crystal  space group  system  functional  mean radial shift ⟨Δr⟩ of the defect's first neighbours (negative if inward) [angstrom]  displacement d_max of the most displaced host atom [angstrom]
tetragonal URb2O4  I4/mmm, No. 139  neutral vacancy on the U sublattice (VU), 35-atom cell  DFT (PBEsol)  0.373  0.466
MnAgAl2  P4/mmm  neutral Mn-on-Ag antisite, 32-atom cell  r2SCAN meta-GGA  -0.024  0.050